Benchmark for Os (P63/mmc)

Lattice constant c: calculated: HSEsol 4.264 Å; DFT (LDA) 4.289 Å; DFT-PBEsol 4.31 Å; PBE0 4.289 Å; DFT-HSE06 4.284 Å; DFT-PBE 4.348 Å; DFT-r2SCAN 4.32 Å; LAK 4.337 Å; BLYP 4.401 Å; PBE+D3 4.321 Å; vdW-DF2 4.448 Å; OFR2 4.31 Å; revPBE+D3 4.312 Å; r²SCAN+D3 4.307 Å | lab: 4.31 Å; 4.319 Å (hexagonal, 291 K)
Electron-phonon coupling: calculated: DFT-PBEsol 0.412; DFT-r2SCAN 0.438; PBEsol with spin–orbit coupling 0.4 | lab: 0.382 (by McMillan's formula, from measured Tc and Debye temperature, Coulomb pseudopotential 0.122, McMillan equation); 0.39 (by McMillan's formula); 0.4